Simulation summary

r2SCAN+rVV10 predicts that a B atom (in B2H5; bonded to 3 H and B, and to N of the surface; B-B 1.85 Å, B-surface N 1.59 Å) of reacted B2H6 (split into B2H5 (on N and Si) and H (on Si)) on bare (0001) β-Si3N4 (adsorbed at a surface density of 0.67 × 10¹⁴ per cm²) (remark: the surface is metastable, as it has a lower form; other products may be lower) has a shortest B–H bond length of 1.18 Å, a largest bonded B–H distance of 1.36 Å and a height above the topmost non-hydrogen atom of the adsorbate-free surface of 1.1 Å.